Relaxed structures from a DFT study of these cases:
- H2O adsorbed on a full inhibitor layer of ethanol (bound by EtOH + OH* → C2H5O* + H2O; 3.4 per nm²) on amorphous WO3 with 4.1 OH per nm² (a model of tungsten's native oxide)
- the reaction C2H5O* + H2O → EtOH + OH* at a full inhibitor layer of ethanol (bound by EtOH + OH* → C2H5O* + H2O; 3.4 per nm²) on amorphous WO3 with 4.1 OH per nm² (a model of tungsten's native oxide)

They can include metastable forms and reference structures, such as a clean host or a free molecule. Learned potentials proposed many of the starting structures, and made any amorphous part.

A slab (C10H28O76W24), relaxed in r2SCAN+rVV10 with the first 41 atoms held:
138
Lattice="13 0 0 -6.5 11.2583 0 0 0 30" pbc="T T F"
O 9.265 6.312 6
O 4.03 7.802 6.834
O 5.083 1.396 6.901
O 6.802 7.093 6.995
W 8.525 6.497 7.505
O 9.619 2.319 7.848
W 5.19 7.299 7.954
O -4.59 11.031 8.09
O 8.461 4.839 8.161
O -3.351 7.589 8.39
W 5.209 1.922 8.495
O -0.436 8.037 8.541
O 4.078 3.421 8.591
O 6.772 2.964 8.651
O 0 2.267 8.779
O 4.562 5.848 8.786
O 1.914 5.646 9.039
W 8.707 3.062 9.056
O 5.324 8.605 9.173
O 6.236 0.538 9.312
O -2.498 9.727 9.434
O 3.776 1.086 9.534
O 7.17 6.813 9.628
W -1.751 8.041 9.59
W 3.143 4.679 9.686
W -3.952 10.958 9.659
O -5.116 9.355 10.006
O -2.032 6.262 10.066
O 8.383 1.628 10.191
O 9.856 3.882 10.182
O 2.038 3.284 10.321
W 0.402 2.379 10.408
O 1.269 0.734 10.642
W 6.707 8.163 10.662
O -0.513 4.042 10.75
W 7.045 0.512 11.014
O 11.819 1.503 11.228
O 2.555 7.682 11.188
O 1.342 10.29 11.179
O 3.686 5.254 11.291
O -0.996 8.367 11.286
O 5.702 9.827 11.33
W -1.939 4.946 11.45
O 5.277 7.287 11.632
O 5.361 0.177 11.73
O -3.495 10.35 11.747
O 9.279 5.779 12.008
O 7.768 7.888 12.177
W 5.138 11.236 12.226
W 3.585 7.037 12.361
O 7.225 1.651 12.526
O -0.985 6.101 12.461
O 3.148 1.595 12.718
O 3.485 10.965 12.695
O 10.608 3.76 12.803
W 3.882 0.076 12.943
O 0.588 2.844 12.896
W -0.671 8.109 13.177
O 1.071 8.638 13.255
W 8.762 6.826 13.372
O 2.309 6.025 13.465
O -2.689 7.695 13.465
O 3.624 8.418 13.581
O -1.272 9.665 13.642
O 6.124 11.247 13.688
O 7.196 5.883 13.932
O 4.591 5.785 14.003
O 5.262 0.905 14.237
W 6.784 1.843 14.369
O 8.621 2.797 14.442
O 6.104 3.467 14.356
W 2.34 9.719 14.384
O 1.407 11.232 14.364
O -3.566 10.658 14.507
W 0.67 3.27 14.57
O 9.579 5.421 14.591
O 10.944 1.764 14.749
W 10.124 3.678 14.709
O 2.559 3.483 14.764
O -0.939 4.095 14.835
O 8.153 8.222 14.802
O -0.502 7.289 14.903
W 3.057 5.3 15.057
W 6.08 5.423 15.335
O 3.932 10.413 15.317
H 0.466 5.836 15.374
O 0.42 1.797 15.56
O 1.083 5.083 15.552
W 11.725 0.404 15.666
W -4.617 9.754 15.716
O 1.725 9 15.794
H -1.662 8.635 15.945
H -2.214 6.956 15.995
C -1.33 7.599 16.039
O 4.442 4.609 16.104
O 6.699 10.387 16.095
O 7.003 1.652 16.205
O 2.98 6.712 16.229
O 5.968 6.907 16.17
H 3.253 0.854 16.436
H 1.744 1.181 16.448
O 7.207 4.581 16.538
O 10.174 3.636 16.576
H -0.32 10.429 16.678
O 2.408 0.547 16.789
H 8.403 0.315 16.879
O -3.801 9.184 17.103
C 7.479 0.792 17.218
O 11.382 0.82 17.284
H -0.94 3.317 17.299
C -0.569 7.412 17.33
H -0.218 6.385 17.447
H 0.292 8.076 17.363
H 4.551 8.457 17.471
C -1.846 3.86 17.582
H -1.615 4.929 17.587
H 9.267 5.94 17.566
C 3.153 6.838 17.643
C -0.079 11.024 17.56
H 7.813 6.92 17.784
H 2.889 8.978 17.806
H 5.513 0.249 17.926
C 7.488 4.79 17.921
H 3.882 6.073 17.932
C 3.639 8.219 18.016
H 7.722 1.419 18.082
C 8.334 6.026 18.122
H 2.193 6.605 18.114
H -1.238 7.645 18.162
H 7.994 3.888 18.267
H 0.291 10.352 18.336
H 6.53 4.874 18.447
H 10.363 2.358 18.892
C 10.677 3.399 18.939
H 3.861 8.228 19.086
H 8.567 6.15 19.182
H 9.863 4.018 19.311
H -1.494 3.471 19.646

A slab (C10H28O76W24), relaxed in r2SCAN+rVV10 with the first 41 atoms held:
138
Lattice="13 0 0 -6.5 11.2583 0 0 0 30" pbc="T T F"
O 9.265 6.312 6
O 4.03 7.802 6.834
O 5.083 1.396 6.901
O 6.802 7.093 6.995
W 8.525 6.497 7.505
O 9.619 2.319 7.848
W 5.19 7.299 7.954
O -4.59 11.031 8.09
O 8.461 4.839 8.161
O -3.351 7.589 8.39
W 5.209 1.922 8.495
O -0.436 8.037 8.541
O 4.078 3.421 8.591
O 6.772 2.964 8.651
O 0 2.267 8.779
O 4.562 5.848 8.786
O 1.914 5.646 9.039
W 8.707 3.062 9.056
O 5.324 8.605 9.173
O 6.236 0.538 9.312
O -2.498 9.727 9.434
O 3.776 1.086 9.534
O 7.17 6.813 9.628
W -1.751 8.041 9.59
W 3.143 4.679 9.686
W -3.952 10.958 9.659
O -5.116 9.355 10.006
O -2.032 6.262 10.066
O 8.383 1.628 10.191
O 9.856 3.882 10.182
O 2.038 3.284 10.321
W 0.402 2.379 10.408
O 1.269 0.734 10.642
W 6.707 8.163 10.662
O -0.513 4.042 10.75
W 7.045 0.512 11.014
O 11.819 1.503 11.228
O 2.555 7.682 11.188
O 1.342 10.29 11.179
O 3.686 5.254 11.291
O -0.996 8.367 11.286
O 5.699 9.826 11.328
W -1.939 4.944 11.448
O 5.278 7.288 11.632
O 5.364 0.176 11.737
O -3.492 10.359 11.76
O 9.274 5.767 12
O 7.769 7.887 12.177
W 5.132 11.235 12.22
W 3.586 7.041 12.362
O 7.236 1.655 12.519
O -0.985 6.099 12.458
O 3.156 1.608 12.711
O 3.481 10.968 12.694
O 10.615 3.756 12.802
O 0.594 2.83 12.884
W 3.881 0.09 12.958
W -0.677 8.111 13.177
O 1.065 8.643 13.256
W 8.764 6.817 13.362
O -2.687 7.686 13.447
O 2.308 6.032 13.465
O 3.622 8.423 13.58
O -1.287 9.66 13.655
O 6.118 11.25 13.683
O 7.198 5.886 13.929
O 4.593 5.796 14.001
O 5.281 0.91 14.216
O 6.108 3.48 14.34
W 6.79 1.857 14.362
O 8.63 2.8 14.44
W 2.331 9.719 14.386
O 1.407 11.234 14.364
O -3.589 10.701 14.534
W 0.687 3.253 14.558
O 9.587 5.418 14.585
O 2.571 3.49 14.731
W 10.135 3.678 14.706
O 10.946 1.759 14.76
O -0.926 4.074 14.83
O 8.184 8.207 14.805
O -0.507 7.28 14.898
W 3.058 5.301 15.051
W 6.08 5.426 15.332
O 3.922 10.413 15.327
H 0.468 5.813 15.38
O 0.449 1.775 15.545
O 1.089 5.065 15.557
W 11.73 0.39 15.653
W -4.614 9.741 15.714
O 1.714 9.003 15.797
H -1.707 8.589 15.944
H -2.209 6.894 15.988
C -1.345 7.563 16.034
O 4.444 4.616 16.1
O 6.682 10.334 16.052
O 7.001 1.661 16.197
O 2.972 6.712 16.228
O 5.976 6.909 16.171
H -0.487 10.437 16.407
H 1.746 1.167 16.513
O 7.206 4.575 16.529
O 10.182 3.643 16.575
O 2.358 0.494 16.875
H 8.216 0.204 16.97
O -3.837 9.183 17.136
C 7.277 0.715 17.209
O 11.452 0.802 17.287
H -0.929 3.334 17.292
C -0.577 7.394 17.323
C -0.371 10.998 17.334
H -0.201 6.377 17.439
H 0.268 8.079 17.352
H 5.195 0.265 17.539
H 4.549 8.452 17.466
C -1.842 3.861 17.584
H -1.623 4.932 17.609
H 9.25 5.929 17.594
C 3.146 6.837 17.64
H 2.097 0.347 17.79
H 7.784 6.884 17.833
H 2.888 8.978 17.804
C 7.483 4.748 17.915
H 3.874 6.07 17.931
C 3.637 8.217 18.013
H 7.427 1.28 18.135
H 2.186 6.608 18.113
H -0.174 10.293 18.144
H 7.999 3.842 18.236
C 8.314 5.988 18.151
H -1.249 7.612 18.157
H 6.524 4.806 18.443
H 10.382 2.327 18.867
C 10.682 3.371 18.932
H 3.86 8.225 19.083
H 8.544 6.087 19.214
H 9.856 3.972 19.308
H -1.494 3.446 19.645

A slab (C10H26O75W24), relaxed in r2SCAN+rVV10 with the first 41 atoms held:
135
Lattice="13 0 0 -6.5 11.2583 0 0 0 30" pbc="T T F"
O 9.265 6.312 6
O 4.03 7.802 6.834
O 5.083 1.396 6.901
O 6.802 7.093 6.995
W 8.525 6.497 7.505
O 9.619 2.319 7.848
W 5.19 7.299 7.954
O -4.59 11.031 8.09
O 8.461 4.839 8.161
O -3.351 7.589 8.39
W 5.209 1.922 8.495
O -0.436 8.037 8.541
O 4.078 3.421 8.591
O 6.772 2.964 8.651
O 0 2.267 8.779
O 4.562 5.848 8.786
O 1.914 5.646 9.039
W 8.707 3.062 9.056
O 5.324 8.605 9.173
O 6.236 0.538 9.312
O -2.498 9.727 9.434
O 3.776 1.086 9.534
O 7.17 6.813 9.628
W -1.751 8.041 9.59
W 3.143 4.679 9.686
W -3.952 10.958 9.659
O -5.116 9.355 10.006
O -2.032 6.262 10.066
O 8.383 1.628 10.191
O 9.856 3.882 10.182
O 2.038 3.284 10.321
W 0.402 2.379 10.408
O 1.269 0.734 10.642
W 6.707 8.163 10.662
O -0.513 4.042 10.75
W 7.045 0.512 11.014
O 11.819 1.503 11.228
O 2.555 7.682 11.188
O 1.342 10.29 11.179
O 3.686 5.254 11.291
O -0.996 8.367 11.286
O 5.692 9.827 11.312
W -1.933 4.942 11.448
O 5.274 7.293 11.631
O 5.363 0.162 11.731
O -3.504 10.381 11.771
O 9.248 5.745 11.976
O 7.755 7.894 12.193
W 5.126 11.23 12.214
W 3.582 7.037 12.364
O 7.222 1.647 12.524
O -0.995 6.099 12.462
O 3.211 1.681 12.605
O 3.473 10.962 12.687
O 10.605 3.751 12.789
W 3.878 0.153 12.928
O 0.601 2.794 12.881
W -0.702 8.134 13.185
W 8.757 6.783 13.341
O 1.036 8.678 13.266
O -2.71 7.675 13.413
O 2.292 6.032 13.466
O 3.605 8.419 13.581
O -1.355 9.665 13.672
O 6.113 11.216 13.674
O 7.181 5.879 13.918
O 4.58 5.788 13.991
O 5.26 0.911 14.219
W 6.786 1.85 14.373
O 8.621 2.799 14.44
O 6.106 3.473 14.351
W 2.338 9.731 14.392
O 1.412 11.249 14.379
O -3.726 10.873 14.501
W 0.687 3.216 14.56
O 9.585 5.412 14.57
O 10.93 1.756 14.728
O 2.574 3.478 14.711
W 10.136 3.669 14.697
O -0.927 4.055 14.808
O -0.541 7.303 14.9
O 8.219 8.14 14.873
W 3.043 5.287 15.041
W 6.064 5.429 15.331
O 3.937 10.415 15.31
H 0.456 5.767 15.412
O 0.421 1.75 15.528
O 1.085 5.028 15.576
W -4.658 9.766 15.595
W 11.727 0.419 15.658
O 1.726 9.006 15.8
H -2.238 6.928 15.996
C -1.37 7.592 16.039
H -1.725 8.622 15.953
O 4.44 4.611 16.09
O 6.702 10.397 16.072
O 6.991 1.662 16.205
O 2.954 6.693 16.225
O 5.951 6.918 16.157
O 7.21 4.605 16.532
O 10.189 3.639 16.564
H -0.341 10.422 16.613
H 8.358 0.317 16.928
O -3.763 9.592 17.037
C 7.417 0.788 17.23
O 11.376 0.828 17.275
H -0.929 3.293 17.287
C -0.594 7.418 17.323
H 0.256 8.097 17.346
H -0.223 6.398 17.437
H 9.314 5.942 17.503
H 4.507 8.432 17.491
C -0.157 11.019 17.507
C -1.825 3.853 17.567
H -1.576 4.918 17.564
C 3.116 6.805 17.64
H 7.882 6.967 17.687
H 5.412 0.242 17.805
H 2.843 8.942 17.829
C 7.506 4.855 17.904
H 3.846 6.04 17.928
C 3.595 8.183 18.032
H 7.617 1.407 18.11
C 8.385 6.075 18.058
H 2.154 6.564 18.104
H -1.255 7.64 18.164
H 7.995 3.954 18.278
H 0.167 10.352 18.308
H 6.557 4.982 18.436
H 10.355 2.375 18.887
C 10.689 3.411 18.927
H 8.624 6.232 19.112
H 3.815 8.18 19.102
H 9.885 4.047 19.293
H -1.481 3.473 19.634

A slab (C8H22O75W24), relaxed in r2SCAN+rVV10 with the first 41 atoms held:
129
Lattice="13 0 0 -6.5 11.2583 0 0 0 30" pbc="T T F"
O 9.265 6.312 6
O 4.03 7.802 6.834
O 5.083 1.396 6.901
O 6.802 7.093 6.995
W 8.525 6.497 7.505
O 9.619 2.319 7.848
W 5.19 7.299 7.954
O -4.59 11.031 8.09
O 8.461 4.839 8.161
O -3.351 7.589 8.39
W 5.209 1.922 8.495
O -0.436 8.037 8.541
O 4.078 3.421 8.591
O 6.772 2.964 8.651
O 0 2.267 8.779
O 4.562 5.848 8.786
O 1.914 5.646 9.039
W 8.707 3.062 9.056
O 5.324 8.605 9.173
O 6.236 0.538 9.312
O -2.498 9.727 9.434
O 3.776 1.086 9.534
O 7.17 6.813 9.628
W -1.751 8.041 9.59
W 3.143 4.679 9.686
W -3.952 10.958 9.659
O -5.116 9.355 10.006
O -2.032 6.262 10.066
O 8.383 1.628 10.191
O 9.856 3.882 10.182
O 2.038 3.284 10.321
W 0.402 2.379 10.408
O 1.269 0.734 10.642
W 6.707 8.163 10.662
O -0.513 4.042 10.75
W 7.045 0.512 11.014
O 11.819 1.503 11.228
O 2.555 7.682 11.188
O 1.342 10.29 11.179
O 3.686 5.254 11.291
O -0.996 8.367 11.286
O 5.693 9.827 11.312
W -1.933 4.943 11.447
O 5.275 7.291 11.632
O 5.363 0.164 11.73
O -3.504 10.381 11.774
O 9.246 5.754 11.98
O 7.757 7.9 12.195
W 5.128 11.23 12.216
W 3.579 7.034 12.361
O 7.229 1.642 12.526
O -0.998 6.099 12.46
O 3.209 1.686 12.59
O 3.478 10.953 12.698
O 10.593 3.754 12.789
W 3.877 0.161 12.924
O 0.591 2.789 12.865
W -0.696 8.142 13.189
W 8.762 6.794 13.346
O 1.041 8.683 13.286
O 2.317 5.971 13.422
O -2.705 7.681 13.424
O 3.597 8.395 13.601
O -1.351 9.671 13.678
O 6.122 11.222 13.668
O 7.171 5.922 13.946
O 4.59 5.779 13.991
O 5.26 0.934 14.207
O 6.136 3.496 14.345
W 6.792 1.86 14.374
W 2.351 9.737 14.409
O 1.409 11.248 14.398
O 8.624 2.788 14.459
W 0.672 3.217 14.542
O -3.718 10.89 14.503
O 9.571 5.411 14.565
O 10.935 1.764 14.723
O 2.569 3.422 14.708
W 10.135 3.67 14.7
O -0.933 4.066 14.798
O -0.524 7.287 14.886
O 8.223 8.156 14.884
W 3.076 5.215 14.999
H 0.495 5.789 15.332
O 3.962 10.419 15.301
W 6.079 5.429 15.355
O 0.412 1.761 15.527
O 1.101 5.03 15.496
W -4.647 9.784 15.601
W 11.735 0.433 15.662
O 1.79 9.025 15.842
H -2.161 6.777 16.014
H -1.776 8.504 15.986
O 4.474 4.565 16.059
C -1.344 7.503 16.051
O 6.717 10.421 16.08
O 6.956 1.664 16.21
O 2.858 6.615 16.219
O 5.827 6.909 16.188
H -0.547 10.427 16.354
O 7.252 4.657 16.547
H 3.689 7.067 16.459
O 10.205 3.66 16.563
H 8.121 0.193 17.032
O -3.748 9.611 17.04
C 7.174 0.705 17.229
O 11.369 0.846 17.273
H -0.911 3.31 17.279
C -0.522 7.369 17.31
H 0.282 8.101 17.322
C -0.483 10.993 17.285
H 5.074 0.261 17.437
H -0.071 6.38 17.403
C -1.802 3.877 17.562
H -1.547 4.94 17.55
H 9.304 6.024 17.575
H 7.83 6.983 17.787
C 7.539 4.852 17.933
C 8.369 6.1 18.13
H -0.339 10.292 18.108
H 7.275 1.262 18.165
H -1.176 7.535 18.17
H 8.061 3.954 18.262
H 6.584 4.921 18.464
H 10.369 2.413 18.894
C 10.72 3.443 18.927
H 8.597 6.231 19.189
H 9.932 4.092 19.304
H -1.441 3.494 19.623

A slab (C8H22O75W24), relaxed in r2SCAN+rVV10 with the first 41 atoms held:
129
Lattice="13 0 0 -6.5 11.2583 0 0 0 30" pbc="T T F"
O 9.265 6.312 6
O 4.03 7.802 6.834
O 5.082 1.396 6.901
O 6.802 7.093 6.996
W 8.525 6.497 7.505
O 9.619 2.319 7.848
W 5.19 7.299 7.954
O -4.59 11.031 8.09
O 8.461 4.839 8.161
O -3.351 7.589 8.39
W 5.209 1.922 8.495
O -0.436 8.037 8.541
O 4.078 3.421 8.591
O 6.772 2.964 8.651
O 0 2.267 8.779
O 4.562 5.848 8.786
O 1.914 5.646 9.039
W 8.707 3.062 9.056
O 5.324 8.605 9.173
O 6.236 0.538 9.312
O -2.498 9.728 9.434
O 3.776 1.086 9.534
O 7.17 6.813 9.628
W -1.751 8.041 9.59
W 3.144 4.679 9.686
W -3.952 10.958 9.659
O -5.116 9.355 10.006
O -2.032 6.262 10.066
O 8.383 1.628 10.191
O 9.856 3.882 10.182
O 2.038 3.284 10.321
W 0.402 2.379 10.408
O 1.269 0.734 10.642
W 6.707 8.163 10.662
O -0.513 4.042 10.75
W 7.045 0.512 11.014
O 11.819 1.503 11.228
O 2.555 7.682 11.188
O 1.342 10.29 11.179
O 3.686 5.254 11.291
O -0.996 8.367 11.286
O 5.678 9.83 11.31
W -1.932 4.944 11.449
O 5.278 7.289 11.631
O 5.363 0.167 11.729
O -3.502 10.387 11.774
O 9.25 5.755 11.973
O 7.76 7.903 12.19
W 5.112 11.231 12.213
W 3.584 7.031 12.359
O 7.233 1.638 12.53
O -0.991 6.097 12.462
O 3.211 1.692 12.593
O 3.458 10.954 12.713
O 10.59 3.752 12.785
W 3.878 0.167 12.927
O 0.604 2.795 12.86
W -0.693 8.146 13.185
W 8.763 6.792 13.341
O 1.044 8.696 13.274
O -2.695 7.672 13.422
O 2.306 6.018 13.452
O 3.609 8.429 13.566
O -1.353 9.671 13.675
O 6.111 11.219 13.657
O 7.182 5.904 13.924
O 4.582 5.81 14
O 5.263 0.928 14.205
O 6.096 3.498 14.338
W 6.78 1.885 14.372
W 2.375 9.752 14.379
O 1.404 11.228 14.41
O 8.616 2.793 14.454
W 0.686 3.216 14.541
O -3.72 10.894 14.504
O 9.576 5.411 14.564
O 10.928 1.759 14.721
O 2.56 3.475 14.714
W 10.134 3.671 14.698
O -0.938 4.049 14.791
O -0.51 7.303 14.895
O 8.233 8.159 14.865
W 3.045 5.297 15.052
W 6.062 5.483 15.345
H 0.433 5.766 15.34
O 3.951 10.427 15.302
O 0.416 1.752 15.52
O 1.064 5.03 15.51
W -4.65 9.781 15.595
W 11.74 0.44 15.664
O 1.808 8.959 15.806
H -2.164 6.768 15.99
C -1.36 7.508 16.04
H -1.808 8.501 15.964
O 4.435 4.663 16.104
H 2.321 7.556 16.122
O 6.711 10.417 16.068
O 6.952 1.67 16.203
O 2.86 6.711 16.194
O 5.96 6.977 16.15
H -0.578 10.432 16.333
O 7.193 4.631 16.534
O 10.198 3.657 16.561
H 8.088 0.18 17.034
O -3.753 9.606 17.035
C 7.145 0.703 17.22
O 11.371 0.85 17.273
H -0.92 3.319 17.283
C -0.567 7.392 17.32
C -0.525 11.007 17.259
H 5.036 0.29 17.383
H -0.076 6.421 17.414
H 0.197 8.164 17.371
H 9.268 5.984 17.549
C -1.815 3.879 17.564
H -1.567 4.943 17.555
H 7.805 6.954 17.791
C 7.498 4.823 17.916
C 8.34 6.062 18.116
H -0.412 10.315 18.095
H 7.241 1.257 18.159
H 8.017 3.919 18.238
H -1.249 7.516 18.165
H 6.549 4.896 18.458
H 10.364 2.406 18.891
C 10.702 3.44 18.926
H 8.583 6.179 19.174
H 9.901 4.08 19.294
H -1.466 3.502 19.629
